Q: What does r²SCAN+rVV10 give for niobium(IV) telluride (space group #42)?
A: The μ0M is 0.12 T and the spin polarization at the Fermi level is -39 %.